Simulation summary

Ca2MnAsO6 in P21/m, no. 11 was studied in r²SCAN+U, where its distance to the next valence band of its spin equals 0.00 eV.